Calculated properties

According to r²SCAN, Ba<sub>2</sub>MoO<sub>8</sub>RuSr<sub>2</sub> (space group Amm2, No. 38) has an atomic volume of 15 Å^3/atom.
According to PBE+D3(BJ), a 2D sheet of AlSb (space group R-3m, No. 166) (1L nanosheet) has a cleavage energy E<sub>cl</sub> of 0.7 J m-2.
According to PBE, a neutral arsenic monovacancy (V<sub>As</sub>) (next to 4 P) in a sheet of As<sub>4</sub>Br<sub>3</sub>P<sub>3</sub> (30 atoms/cell) has a vertical height h between the lowest and highest atoms of 3.983 Å, an average displacement of first-nearest-neighbor atoms away from the defect site of -0.425 Å and a maximum atomic displacement in the host lattice of 1.003 Å.
At the PBE+D3(BJ) level, a neutral iodine monovacancy (V<sub>I</sub>) in BiISe (space group Pnma, No. 62) (24-site supercell, all Δμ = 0 relative to the elemental phases) shows a defect formation enthalpy ΔH<sub>f</sub> of 2.4 eV.
At the LDA level, Au substituting for Zn in NaZnSb (space group P4/nmm) (1 in 8) (remark: doubtful: it includes the strain energy of another functional's geometry) shows a ΔE<sub>sub</sub> of -0.2 eV.
According to r²SCAN, a neutral oxygen monovacancy (V<sub>O</sub>) (3-fold site) in monoclinic HfO<sub>2</sub> (24 atoms/cell) has an average displacement of first-nearest-neighbor atoms away from the defect site of -0.021 Å and a maximum atomic displacement in the host lattice of 0.072 Å.
According to RPBE, NbO<sub>10</sub>TaV<sub>2</sub> (space group Amm2, No. 38) (remark: doubtful: it includes the strain energy of another functional's geometry) has a formation energy of -2.4 eV per atom.
According to PBE, substitutional vanadium on the tantalum site in Nb<sub>3</sub>Ta (space group Fm-3m, No. 225) (substitution level 1/8) has a ΔE<sub>sub</sub> of 0.2 eV.
According to PBE, the CuNiPtZn(110) surface (space group Pmm2, No. 25) (film 8.7 angstroms in thickness) has a workfunction of 5.0 eV.
According to LDA, VW2N3 (space group R32) has a cell length a of 4.854 Å and a c-axis lattice parameter of 8.301 Å.
According to LDA+U, the NiO<sub>6</sub>P<sub>2</sub>(11-20) surface (space group P-31m, No. 162) (film 6.7 angstroms in thickness) (remark: not the ground state) has a largest on-site spin moment of 1.722 μB.
According to LDA, S substituting for N in rock-salt TiN (space group Fm-3m) (1 in 16) (remark: doubtful: it includes the strain energy of another functional's geometry) has a ΔE<sub>sub</sub> of 3.4 eV.
According to LDA, BN<sub>2</sub>Sc (space group Pmn2<sub>1</sub>, No. 31) has an atomic volume of 8 Å^3/atom.
According to r²SCAN, a neutral Ga vacancy in Sc4GaN5 (space group R-3m) (40-atom cell, from the pure elements) (remark: doubtful: it includes the strain energy of another functional's geometry) has a defect formation enthalpy ΔH<sub>f</sub> of 6.3 eV.
According to optB88-vdW, Te substituting for Br in rock-salt NaBr (space group Fm-3m) (1 in 16) has a net spin magnetisation per cell of 1 μB and a largest on-site spin moment of 0.721 μB.
According to r²SCAN, the (100) surface of rutile VO2 (space group P42/mnm) (4.6 Å film) (remark: doubtful) has a calculated electronic band gap of 0.0 eV. As measured, bulk VO2 (phase not stated) has a band gap of 0.61 eV (semiconducting phase, from analysis of transport data, electrical measurements).